First-principles data

- FeCoNiPt (Imm2): PET-OMat-S (machine-learned potential) formation energy -0.1 eV/atom
- C (110) (Fd-3m), H-terminated 16.4 Å slab: DFT (PBEsol) ionization potential 3.0 eV
- Li2HfWO6 (R3), neutral tungsten-on-lithium antisite (WLi) (3-fold site), periodic cell with 40 atoms: DFT (PBE) computed widest gap near the Fermi level 2.046 eV, computed gap between filled and empty levels 0.000 eV
- Pb2SnSeTe2 (100) (Imm2), film thickness 4.4 Å: DFT (r2SCAN) mean distance to the nearest neighbour 2.883 Å, distance between the film's outermost nuclei 2.016 Å, shortest distance between two atoms 2.730 Å
- BaCu (P6_3/mmc), palladium-for-copper substitution (PdCu) (site 2 of 2), 6.25% Pd doping: DFT (PBE) (remark: doubtful: the average over energy may be far from the value at the Fermi level itself, and can even change the other way) density of states within about 0.4 eV of the Fermi level 0.782 states/eV per atom
- vacancy-ordered double perovskite Cs2HfCl6 (111), film thickness 11.9 Å: DFT (PBEsol) mean distance to the nearest neighbour 2.699 Å, distance between the film's outermost nuclei 8.833 Å, shortest distance between two atoms 2.436 Å
- NaBiO2 (001) (C2/c), film thickness 4.8 Å: revPBE electron affinity 2.2 eV
- Ge3Si12P (P1), middle pair: PET-MAD-S 1.6 (machine-learned potential) interaction energy of the pair (negative for attraction) 0.306 eV
- TaGe2 (P3_212), arsenic-for-germanium substitution (AsGe), sublattice concentration 1/18: DFT (r2SCAN) density of states within about 0.4 eV of the Fermi level 0.301 states/eV per atom
- PbSiGe2 (11-20) (R3m), film thickness 10.4 Å: PBEsol+D3(BJ) density of states within about 0.2 eV of the Fermi level 0.314 states/eV per atom
- TiNi3Al2 (11-20) (P-3m1), film thickness 8.2 Å: PET-OMat-S (machine-learned potential) surface energy 1.6 J/m2
- L1₂-ordered AgPt3 (111), film thickness 4.5 Å: RPBE work function 5.1 eV
- ordered InGa0.5Al0.5O3 (R3), neutral gallium-on-indium antisite (GaIn) (site 1 of 2), periodic cell with 40 atoms: PBE+D3 computed widest gap near the Fermi level 1.934 eV, computed gap between filled and empty levels 1.934 eV
- MgZnSi2N4 (P21), C substituting for N (site 4 of 4), 6.25% C: PBE0@PBE (remark: doubtful) computed widest gap near the Fermi level 2.563 eV
- glaserite K1.5Na0.5SO4: DFT (r2SCAN) (remark: doubtful: it includes the strain energy of another functional's geometry) formation energy -2.1 eV/atom
- VNbN2 (P-6m2): PET-OMat-S (machine-learned potential) volume 10 Å³/atom